Simulation summary

Q: What does r2SCAN give for the Al-Al pair (Al(Hf)–Al(Hf)) in monoclinic HfO₂ (total spin moment of 1 μB in the +1 charge state and 0 μB in the 0 charge state) (remark: the same atoms are lower as another defect; from an extrapolated curve; such barriers missed their lab check, and real ones can be far lower)?
A: The Marcus barrier for electron capture in charge state +1 is 2.44 eV.

Q: What does r2SCAN give for h-BN-like bulk Al₀.₆₇Sc₀.₃₃N (layers kept flat) with 8.33% cation-site Ti and 8.33% anion-site C substitution (zero pressure, one Al₂₈Sc₁₆Ti₄C₄N₄₄ SQS) (remark: not checked against measurements)?
A: The energy relative to the wurtzite phase is 69.9 meV per formula unit.

Q: What does DD-PBE0 on r2SCAN geometries give for an extra Co atom in amorphous ZrSiO4 (mean over cells' lowest sites) (remark: not checked against measurements; a learned potential made the glass)?
A: The charge-state transition level (+3/+2) referenced to the VBM is 1.35 eV and the charge-state transition level (+2/+1) referenced to the VBM is 4.64 eV.

Q: What does PBEsol give for Pbca-phase ZrO₂:Ca (Ca on 3.12% of cation sites) with compensating vacancies on 1.56% and further uncompensated vacancies on 3.12% of O sites (zero pressure, one Zr₃₁CaO₆₁ SQS) (remark: not checked against measurements)?
A: The shortest axis of the pseudocubic unit cell is 5.025 Å, the intermediate pseudocubic lattice parameter is 5.072 Å and the longest pseudocubic axis is 5.247 Å.